compound, system, theory, remark, result
"bare CoSi2(111), ending in a Si-Co-Si trilayer", "reaction BuSH → SBu* + H* (by S-H scission; BuSH = butanethiol), 1.10 nm² cell, gas at 10 Pa", transition-state theory on r²SCAN+rVV10, this method missed its lab check on sticking probabilities, Arrhenius activation energy of the reaction from the adsorbed state at 250 °C 0.33 eV; log10 of the prefactor of the reaction from the adsorbed state in s⁻¹ at 250 °C 13.3; log10(k/s⁻¹) from the adsorbed state at 250 °C 10.1; log10 of the rate constant of the reverse reaction in s⁻¹ at 250 °C -0.8; log10 of the reaction probability per surface collision at 250 °C 0.0
bare Cu(111), "reaction [C2H5O]* + Hf(OtBu)4 → OtBu* + [C2H5O]Hf(OtBu)3 (Hf(OtBu)4 = tetrakis(tert-butoxo)hafnium) at a full inhibitor layer of ethanol (bound by EtOH → C2H5O* + ½ H2; 4.7 per nm²), less one molecule per cell,, 1.48 nm² cell, gas at 10 Pa", transition-state theory on rev-vdW-DF2//r²SCAN+rVV10, "not checked against measurements; from a constrained structure, not a true saddle; with estimated vibrations", Arrhenius activation energy of the reaction from the adsorbed state at 250 °C 1.22 eV; log10(k/s⁻¹) from the adsorbed state at 250 °C 0.9; log10 of the rate constant of the reverse reaction in s⁻¹ at 250 °C 0.2; log10 of the reaction probability per surface collision at 250 °C -13.5
a-SiO2 slab with 4.1 surface OH per nm², "reaction [C4H9O3P]H* + HfCp2Me2 → [C4H9O3P]Hf(C5H5)2Me* + CH4 (HfCp2Me2 = bis(cyclopentadienyl)dimethylhafnium) at a full inhibitor layer of butylphosphonic acid (bound by BuPO3H2 + OH* → PC4H10O3* + H2O; 3.4 per nm²), surface cell area 1.45 nm², p = 10 Pa", transition-state theory on r²SCAN+rVV10, not checked against measurements; one patch of a glass that a learned potential made; the slab has a lower form; with estimated vibrations, Arrhenius activation energy of the reaction from the adsorbed state at 250 °C 0.51 eV; log10 of the prefactor of the reaction from the adsorbed state in s⁻¹ at 250 °C 12.3; log10(k/s⁻¹) from the adsorbed state at 250 °C 7.4; log10 of the rate constant of the reverse reaction in s⁻¹ at 250 °C -4.9; log10 of the reaction probability per surface collision at 250 °C -4.5
"NH2/NH-terminated amorphous Si3N4 (4.3 NH2/nm², 4.3 NH/nm²)", "reaction N-H* + MoCl5 → N-MoCl4* + HCl at a full inhibitor layer of pinacolborane (bound by HBpin + H* → BC6H12O2* + H2; 1.7 per nm²), less one molecule per cell,, surface cell area 1.16 nm², p = 10 Pa", transition-state theory on rev-vdW-DF2//r²SCAN+rVV10, not checked against measurements; its edge-sharing tetrahedra may be unusually reactive; one patch of a glass that a learned potential made; the slab has a lower form; with estimated vibrations, Arrhenius activation energy of the reaction from the adsorbed state at 400 °C 0.62 eV; log10(k/s⁻¹) from the adsorbed state at 400 °C 8.6; log10 of the rate constant of the reverse reaction in s⁻¹ at 400 °C 10.4; log10 of the reaction probability per surface collision at 400 °C -0.8
amorphous Al2O3 with 7.2 OH per nm², "reaction OH* + Si(nBu)(OH)3 → C4H11O3Si* + H2O (Si(nBu)(OH)3 = butyltrihydroxysilane), 1.11 nm² cell, gas at 10 Pa", transition-state theory on r²SCAN+rVV10, this method missed its lab check on sticking probabilities; one patch of a glass that a learned potential made; the slab has a lower form; with estimated vibrations, Arrhenius activation energy of the reaction from the adsorbed state at 250 °C 0.45 eV; log10 of the prefactor of the reaction from the adsorbed state in s⁻¹ at 250 °C 13.8; log10(k/s⁻¹) from the adsorbed state at 250 °C 9.4; log10 of the rate constant of the reverse reaction in s⁻¹ at 250 °C 13.0; log10 of the reaction probability per surface collision at 250 °C -0.1
a-HfO2 slab with 6.7 surface OH per nm², "reaction [C2H3O2]* + Ru(tmm)(CO)3 → [C2H3O2]Ru(tmm)(CO)2* + CO (Ru(tmm)(CO)3 = tricarbonyl(trimethylenemethane)ruthenium) at a full inhibitor layer of acetic acid (bound by AcOH + OH* → C2H3O2* + H2O; 6.7 per nm²), surface cell area 1.19 nm², p = 10 Pa", transition-state theory on rev-vdW-DF2//r²SCAN+rVV10, not checked against measurements; an unconfirmed saddle; one patch of a glass that a learned potential made; with estimated vibrations, Arrhenius activation energy of the reaction from the adsorbed state at 250 °C 1.88 eV; log10(k/s⁻¹) from the adsorbed state at 250 °C -4.9; log10 of the rate constant of the reverse reaction in s⁻¹ at 250 °C 6.1; log10 of the reaction probability per surface collision at 250 °C -18.1
Cu2O(100) slab with 5.6 bridge-bonded OH per nm² (native Cu oxide model), "reaction [C5H7O2]* + Hf(NMe2)4 → NMe2* + [C5H7O2]Hf(NMe2)3* (Hf(NMe2)4 = tetrakis(dimethylamido)hafnium) at a full inhibitor layer of acetylacetone (enol) (bound by Hacac + OH* → C5H7O2* + H2O; 2.8 per nm²), surface cell area 1.43 nm², p = 10 Pa", transition-state theory on HSE06-D3(BJ)//r²SCAN+rVV10, "not checked against measurements; from a constrained structure, not a true saddle; with estimated vibrations", "Arrhenius activation energy of the reaction from the adsorbed state at 250 °C 2.25 eV; log10(k/s⁻¹) from the adsorbed state at 250 °C -11.7; log10 of the gross forward rate per site in s⁻¹ at 250 °C, not corrected for the reverse reaction -21.6"
bare (110) face of tungsten, "reaction C4H9* + H2O → C4H10 + OH* at a full inhibitor layer of butanethiol (bound by BuSH → C4H9* + S* + ½ H2; 2.7 per nm²), surface cell area 1.48 nm², p = 10 Pa", transition-state theory on optB88-vdW//r²SCAN+rVV10, r2SCAN+rVV10 missed its lab check on layers' densities and losses; includes a rearrangement of the surface, Arrhenius activation energy of the reaction from the adsorbed state at 250 °C 0.79 eV; log10(k/s⁻¹) from the adsorbed state at 250 °C 5.2
clean TiN (100) facet, "reaction [C4H9S]* + TiCl4 → Cl* + [C4H9S]TiCl3 at a full inhibitor layer of butanethiol (bound by BuSH → C4H9S* + ½ H2; 5.6 per nm²), less one molecule per cell,, surface cell area 1.78 nm², p = 10 Pa", transition-state theory on rev-vdW-DF2//r²SCAN+rVV10, "not checked against measurements; from a constrained structure, not a true saddle; its electronic state is in doubt; the reference layer relaxed to a lower form; with estimated vibrations", Arrhenius activation energy of the reaction from the adsorbed state at 250 °C 1.26 eV; log10(k/s⁻¹) from the adsorbed state at 250 °C -1.1
bare Mo(110), "reaction MoO2Cl2 → MoOCl2* + O* at a full inhibitor layer of butanoic acid (bound by nPrCOOH → C4H7O* + O* + ½ H2; 3.9 per nm²), 1.54 nm² cell, gas at 10 Pa", transition-state theory on optB88-vdW//r²SCAN+rVV10, "not checked against measurements; a lower path may exist; from a constrained structure, not a true saddle; the inhibitors move aside, over an unknown barrier; the rate leaves out the wait in a deeper state, so may be far too fast; the top may be a constrained point on the way into the layer; with estimated vibrations", Arrhenius activation energy of the reaction from the adsorbed state at 400 °C 0.86 eV; log10(k/s⁻¹) from the adsorbed state at 400 °C 7.5; log10 of the rate constant of the reverse reaction in s⁻¹ at 400 °C -0.2; log10 of the reaction probability per surface collision at 400 °C -3.0
a-Ta2O5 slab with 4.7 surface OH per nm², "reaction O-H* + Ru(acac)3 → O-Ru(acac)2* + Hacac (Ru(acac)3 = tris(acetylacetonato)ruthenium), surface cell area 1.27 nm², p = 10 Pa", transition-state theory on r²SCAN+rVV10, this method missed its lab check on sticking probabilities; crowded by its periodic images; one patch of a glass that a learned potential made; the slab has a lower form, Arrhenius activation energy of the reaction from the adsorbed state at 250 °C 1.71 eV; log10 of the prefactor of the reaction from the adsorbed state in s⁻¹ at 250 °C 13.6; log10(k/s⁻¹) from the adsorbed state at 250 °C -2.8; log10 of the rate constant of the reverse reaction in s⁻¹ at 250 °C 0.3; log10 of the reaction probability per surface collision at 250 °C -6.9
bare (0001) face of ruthenium, "reaction HfCp(NMe2)3 → C11H22HfN3* + H* (by C-H scission; HfCp(NMe2)3 = (cyclopentadienyl)tris(dimethylamido)hafnium) at a full inhibitor layer of 1-hexyne (bound by BuCCH → C6H9* + ½ H2; 6.3 per nm²), less one molecule per cell,, surface cell area 1.57 nm², p = 10 Pa", transition-state theory on optB88-vdW//r²SCAN+rVV10, "not checked against measurements; from a constrained structure, not a true saddle; with estimated vibrations", Arrhenius activation energy of the reaction from the adsorbed state at 250 °C 5.17 eV; log10(k/s⁻¹) from the adsorbed state at 250 °C -41.5; log10 of the reaction probability per surface collision at 250 °C -54.2
pristine C54-TiSi2(001), "reaction [C2H3O2]* + Ru(tmm)(CO)3 → [C2H3O2]Ru(tmm)(CO)2* + CO (Ru(tmm)(CO)3 = tricarbonyl(trimethylenemethane)ruthenium) at a full inhibitor layer of acetic acid (bound by AcOH → C2H3O2* + H*; 3.2 per nm²), surface cell area 1.57 nm², p = 10 Pa", transition-state theory on rev-vdW-DF2//r²SCAN+rVV10, not checked against measurements; the slab has a lower form; with estimated vibrations, "Arrhenius activation energy of the reaction from the adsorbed state at 250 °C 1.78 eV; log10(k/s⁻¹) from the adsorbed state at 250 °C -4.0; log10 of the rate constant of the reverse reaction in s⁻¹ at 250 °C -2.1; Arrhenius activation energy of the gaseous product's desorption step, 250 °C 1.00 eV; log10 of the rate coefficient for desorption of the gaseous product in s⁻¹ at 250 °C 6.0; log10 of the reaction probability per surface collision at 250 °C -18.6"
a-MoO3 with 4.1 OH/nm² (Mo native oxide model), "reaction O-H* + Mo(NMe2)4 → O-Mo(NMe2)3* + HNMe2 (Mo(NMe2)4 = tetrakis(dimethylamido)molybdenum), surface cell area 1.46 nm², p = 10 Pa", transition-state theory on HSE06-D3(BJ)//r²SCAN+rVV10, r2SCAN+rVV10 missed its lab check on sticking probabilities; a higher saddle may lie on the way; a structure isn't fully relaxed; an unconfirmed saddle; one patch of a glass that a learned potential made, Arrhenius activation energy of the reaction from the adsorbed state at 250 °C 1.00 eV; log10(k/s⁻¹) from the adsorbed state at 250 °C 2.1; log10 of the reaction probability per surface collision at 250 °C 0.0
a-InGaZnO4 slab with 6.9 surface OH per nm², "reaction O-H* + HfCl4 → O-HfCl3* + HCl at a full inhibitor layer of aniline (bound by aniline + OH* → C6H6N* + H2O; 4.3 per nm²), less one molecule per cell,, surface cell area 1.16 nm², p = 10 Pa", transition-state theory on rev-vdW-DF2//r²SCAN+rVV10, "not checked against measurements; from a constrained structure, not a true saddle; one patch of a glass that a learned potential made; the slab has a lower form; with estimated vibrations", Arrhenius activation energy of the reaction from the adsorbed state at 250 °C 0.90 eV; log10(k/s⁻¹) from the adsorbed state at 250 °C 4.4; log10 of the reaction probability per surface collision at 250 °C -4.6
"bare Si(100), with buckled dimers (p(2×2))", "reaction Si2H6 → SiH2(SiH3)* + H*, 1.18 nm² cell, gas at 10 Pa", transition-state theory on rev-vdW-DF2//r²SCAN+rVV10, this method missed its lab check on sticking probabilities; a lower path may exist, "Arrhenius activation energy of the reaction from the adsorbed state at 250 °C 0.13 eV; log10(k/s⁻¹) from the adsorbed state at 250 °C 10.1; log10 of the rate constant of the reverse reaction in s⁻¹ at 250 °C -2.6; log10 of the gross forward rate per site in s⁻¹ at 250 °C, not corrected for the reverse reaction 3.7"
bare NiAl(110), "reaction MoO2Cl2 → MoO2Cl* + Cl*, 0.92 nm² cell, gas at 10 Pa", transition-state theory on rev-vdW-DF2//r²SCAN+rVV10, this method missed its lab check on sticking probabilities; a higher saddle may lie on the way; a structure isn't fully relaxed, "Arrhenius activation energy of the reaction from the adsorbed state at 250 °C 0.21 eV; log10(k/s⁻¹) from the adsorbed state at 250 °C 11.0; log10 of the gross forward rate per site in s⁻¹ at 250 °C, not corrected for the reverse reaction 4.2"